Calculated properties

v2-sregTM run on PdSnSe3 in P21/m, nanosheet, 2 layers finished: electron work function = 5.19 eV
HSE12 run on scandium bromide in R-3, nanosheet, 3 layers finished: calculated Eg (direct) = 4.843 eV [measured: bulk ScBr3 (R-3): optical gap = 3.5 eV (p to d band edge, approximate, optical absorption)]
PET-OMAD-S (machine-learned potential) run on Zr2SnPt3Se6Te6 in Cm (remark: doubtful: it includes the strain energy of another functional's geometry) finished: enthalpy of mixing ΔH_mix from the P3m1 end members ZrPt2Se3Te3 and ZrSn2Se3Te3 = -14.50 meV atom⁻¹
hybrid DFT (HSE06) run on CsB3H8 in Cmcm, neutral B vacancy (5-fold site), 72-atom cell finished: calculated HOMO-LUMO energy gap ΔEHL = 2.266 eV, net magnetic moment of the simulation cell (spin only) = 1 μ_B, largest on-site spin moment = 0.088 μ_B
hybrid DFT (HSE06) run on YSeO3F in P21/m, (010)-oriented surface, 14.0 Å film finished: CBM depth below vacuum = 2.06 eV
TM run on La2Cu2O5 in Pbam, (010)-oriented surface, 5.2 Å film (remark: doubtful: it includes the strain energy of another functional's geometry) finished: surface energy per unit area = 0.87 J/m2
DFT-LDA run on Ru3CoNi2Al6 in I4/mmm, neutral cobalt on the ruthenium site (Co_Ru) (site 2 of 2), 24-atom cell finished: density of states within about 0.4 eV of the Fermi energy = 0.341 states/eV per atom
DFT (PBEsol) run on Heusler Co2MnGa, aluminum atom occupying a cobalt lattice site (Al_Co), 1 in 16 finished: density of states within about 0.4 eV of the Fermi energy = 0.641 states/eV per atom, spin polarisation of the electronic states near the Fermi level = 53.75 %, net magnetic moment of the simulation cell (spin only) = 32.4 μ_B, largest on-site spin moment = 2.690 μ_B